Computed values

We ran HSE06+D3(BJ) on the H interstitial near the amorphous SiO₂/monolayer MoS₂ interface (7.7 Å deep in the amorphous SiO₂ measured from interface #2, number of bonds: 1 to O for charge +1 e, 1 to Si for charge -1 e) (remark: one site in one model; this method missed its lab check) and found that its isotropic part of the 1H hyperfine tensor at the atom with the largest spin, charge state 0 is 1460.7 MHz.